Computed values

## ScGe2SbTe5 (space group P3m1, trigonal), Ga_{Ge} (site 2 of 2), 1 out of 8
r2SCAN results
remark: doubtful: it includes the strain energy of another functional's geometry
substitution energy: -0.2 eV

## (10-10)-oriented Cu5Zn surface (space group P-3m1, trigonal), thickness t = 8.8 Å
BLYP results
remark: doubtful
density of states within about 0.2 eV of the Fermi level: 0.281 states/eV per atom

## (11-20)-oriented ScY2AlO6 surface (space group P-6m2, hexagonal), thickness t = 3.5 Å
HSEsol results
ionization potential: 6.9 eV

## (11-20)-oriented SnC surface (space group P3m1, trigonal), thickness t = 3.5 Å
PET-OMat-S (machine-learned potential) results
surface energy: 0.7 J/m2

## (100)-oriented CoCuSi2 surface (space group Pmn21, orthorhombic), thickness t = 12.0 Å
PBE results
work function: 4.7 eV

## In3Ga2P3As2 (space group Cm, monoclinic), neutral Va_{As} (next to 1 Ga and 3 In), 30-atom supercell, referenced to the pure elements
PBEsol results
formation energy: 1.9 eV

## (110)-oriented NiAl4 surface (space group I4/m, tetragonal), thickness t = 13.0 Å
MACE-MPA-0 (machine-learned potential) results
surface energy: 0.5 J/m2

## MgZnSc4O8 (space group F-43m, cubic)
rigid-ion Morse (force field) results
shear modulus (Hill average): 72.80 GPa
Young's modulus (Hill average): 190.1 GPa
elastic constant C11: 241.8 GPa
elastic constant C12: 123.5 GPa
elastic constant C44: 83.64 GPa
highest zone-centre vibration of the computed cell: 740.3 cm⁻¹

## AgCoO2 (space group R-3m, rhombohedral), neutral Va_{Ag}, 28-atom simulation cell
r2SCAN results
net spin moment of the cell: 1 μB
largest spin moment on one atom: 0.119 μB

## RuIr (space group P4/mmm), neutral Ru vacancy, 32-atom cell, Ru-rich
PBE results
formation energy: 2.1 eV

## HgReO3 (space group Pm-3m, cubic), Ga_{Re}, 1 out of 8
r2SCAN results
lattice constant a: 3.907 Å
mean distance from the doped site to its 6 nearest neighbours: 1.984 Å
change in volume per atom: -0.512 %

## SiC (space group Cmmm, orthorhombic), neutral F_{i}, 28-atom simulation cell
PBE+D3(BJ) results
largest shift of a host atom: 0.393 Å

## (11-20)-oriented In2CO surface (space group R3m, rhombohedral), thickness t = 9.2 Å
r2SCAN results
remark: doubtful: so small a gap may close between the k-points
calculated band gap: 0.0 eV

## Hf2TiC3 (space group P-3m1), neutral Ti vacancy, 24-atom cell, from the pure elements
r2SCAN results
formation energy: 9.6 eV

## AlGa3P4 (space group P-43m, cubic)
r2SCAN results
energy of mixing from GaP and AlP in the F-43m structure: 2.671 meV/atom

## (11-20)-oriented Cd2Zn3S3Te2 surface (space group R3m, rhombohedral), thickness t = 4.1 Å
PBE+D3 results
electron affinity: 3.2 eV

## WTiSe4 (space group Pmma, orthorhombic)
r2SCAN+D3(BJ) results
density of states within about 0.4 eV of the Fermi level: 0.432 states/eV per atom

## H2MnO2, sheet
LDA results
magnetic moment: 1.0 μB/atom

## (10-10)-oriented wurtzite InN surface, thickness t = 6.2 Å
PBE results
ionization potential: 5.2 eV

## MgSn2Ge3O6, two-dimensional (2D) nanosheet
HSE06 results
calculated band gap: 3.6 eV

## SbVC2 (space group R3m, rhombohedral), two-dimensional (2D) nanosheet, 3-layer stack
PBE+D3(BJ) results
remark: doubtful
ionization potential: 5.6 eV

## β-PbF2
WC results
calculated band gap: 4.3 eV
expt.: band gap 5.0 eV (cubic)

## CoCl2 (space group I-42d, tetragonal), Bi_{Co}, 1 out of 10
PBE results
net spin moment of the cell: 2.006 μB
largest spin moment on one atom: 2.326 μB

## GdFe2Ge2 (space group I4/mmm), (100) surface, 6.0 Å film
PBEsol results
magnetic moment: 2.1 μB/atom

## TiO2 (space group I4/mmm, tetragonal), Cl_{O} (2-fold site), 6.25% Cl-doped
LDA results
calculated widest gap near the Fermi level: 1.371 eV
calculated gap between filled and empty levels: 0.000 eV
expt.: undoped TiO2 (phase not stated): band gap 3.0 eV (298 K)

## In4AlGaSe3S3 (space group Cm)
r2SCAN+D3(BJ) results
remark: doubtful: it includes the strain energy of another functional's geometry
energy of mixing from In4Ga2Se3S3 and In4Al2Se3S3 in the Cm structure: -8.798 meV/atom

## Sc4AlInN6 (space group Pm, monoclinic)
PBEsol results
shear modulus (Hill average): 138.6 GPa
Young's modulus (Hill average): 341.1 GPa
highest zone-centre vibration of the computed cell: 671.1 cm⁻¹
energy of mixing from Sc2InN3 and Sc2AlN3 in the P21/m structure: 26.03 meV/atom

## (110)-oriented NaIn surface (space group Pm-3m, cubic), thickness t = 8.0 Å
LDA results
work function: 3.0 eV

## (100)-oriented Cu2GaBS4 surface (space group I-4, tetragonal), thickness t = 10.2 Å
PBE+D3(BJ) results
remark: doubtful: it includes the strain energy of another functional's geometry
surface energy: 1.3 J/m2

## Ga4PN3 (space group P-43m)
PBEsol results
lattice constant a: 4.742 Å

## (100)-oriented FeB-type TiSi surface (space group Pnma, orthorhombic), thickness t = 12.9 Å
PBE+D2 results
remark: doubtful: it includes the strain energy of another functional's geometry
surface energy: 2.8 J/m2

## ZnCu2O3 (space group Pmmn, orthorhombic)
PBE results
volume: 11 Å³/atom